First-principles data

Task: estimate the HSE12s+SOC result for a (100) slab of Cu₂HfS₃ (P2₁/m) (12.1 Å thick layer).
Answer: electron affinity (EA) 4.09 eV

Q: What does r²SCAN give for the (110) surface of NiAsO4 (I41md) (13.2 Å film)?
A: The electron affinity (EA) is 7.37 eV.

Task: estimate the HSE06+D3 result for a two-dimensional (2D) nanosheet of HgB₂C₈N₈ (P3̄m1) (number of layers: 2).
Answer: electron affinity (EA) 4.55 eV

Task: estimate the r²SCAN+D3(BJ)-ATM result for a (010) slab of calcium metatantalate (C2/m) (3.8 Å thick layer).
Answer: electron affinity (EA) 3.57 eV

Task: estimate the GGA-PBEsol result for a (110) slab of NaCl-type radium oxide (16.0 Å thick layer).
Answer: electron affinity (EA) 1.24 eV

Task: estimate the HISS+SOC result for a sheet of TaGaOCl4 (C2) (3 layers).
Answer: electron affinity (EA) 4.83 eV

Task: estimate the OFR2 result for a two-dimensional (2D) nanosheet of BiGaSnTe (R3m) (number of layers: 2) (remark: doubtful).
Answer: electron affinity (EA) 3.86 eV

Task: estimate the GGA-PBEsol result for a (010) slab of MgV₂Se₄ (C2/m) (6.8 Å thick layer).
Answer: electron affinity (EA) 4.72 eV

Q: What does GGA-PBEsol give for the (100) surface of CaAl2Se4 (I422) (7.4 Å film)?
A: The electron affinity (EA) is 3.26 eV.

Q: What does r²SCAN+rVV10 give for a (100) slab of Pb₄SnSe₅ (C2/m) (18.6 Å thick layer)?
A: The electron affinity (EA) is 3.90 eV.

Task: estimate the r²SCAN+SOC result for a (110) slab of Zn₃S₂Se (Cmc2₁) (11.3 Å thick layer).
Answer: electron affinity (EA) 3.41 eV

Q: What does HSE give for a (11-20) film of PbSnTe2 (about 9 Å thick ({110} on the underlying cubic axes))?
A: The electron affinity (EA) is 3.77 eV.

Task: estimate the rMS-RPBEl result for a (010) slab of In₃AsS₃ (Cm) (6.1 Å thick layer).
Answer: electron affinity (EA) 4.19 eV

Q: What does HSE06+D3 give for a two-dimensional (2D) nanosheet of ScSb₅Se₆Te₃ (Cm) (number of layers: 2) (remark: doubtful)?
A: The electron affinity (EA) is 3.71 eV.

Task: estimate the r²SCAN+D3(BJ) result for a two-dimensional (2D) nanosheet of germanium phosphide (R3̄m) (number of layers: 2).
Answer: electron affinity (EA) 4.63 eV

Q: What does r²SCAN give for a (112̄0) slab of CsScS₂ (R3m) (5.7 Å thick layer)?
A: The electron affinity (EA) is 2.14 eV.